Computed values

| formula | space group | case | method | result |
|---|---|---|---|---|
| VRh2Sn | I4/mmm | +1% biaxial strain in the (001) plane | DFT (LDA) | electronic DOS in a window of about ±0.2 eV centered on the Fermi energy 1.032 states/eV per atom; mean Fermi velocity ⟨v_F⟩ 2.065 10⁵ m/s; spin polarization ratio near the Fermi energy 60.53 %; maximum site-projected spin moment 1.111 Bohr magnetons |
| TaNbW2C2N2 | Pmm2 | - | DFT (PBE) | electronic DOS in a window of about ±0.2 eV centered on the Fermi energy 0.137 states/eV per atom |